Computed values

junction between Ge and Si0.21875Ge0.78125, coherently strained to (001)-oriented Si0.03Ge0.97 by HSE06 with spin–orbit coupling → CBO (Si0.21875Ge0.78125 − Ge) -0.0307 eV, VBO (Ge − Si0.21875Ge0.78125) 0.148 eV, computed band gap of Ge 0.715 eV, computed band gap of Si0.21875Ge0.78125 0.832 eV
CaO2 (001)/La2SiO5 (100) interface by r2SCAN+rVV10 → ideal work of separation 0.978 J m⁻², smallest cross-interface atomic separation 2.32 Å, interface dipole barrier 0.775 eV
HfY/Al2O3 by r2SCAN with HSE06 band edges (remark: a learned potential made the glass; doubtful) → p-type Schottky barrier 4.95 eV
NiSb (10-11)/TiN (100) interface by r2SCAN+rVV10 → ideal work of separation 1.94 J m⁻², smallest cross-interface atomic separation 1.86 Å, contact potential difference 1.63 eV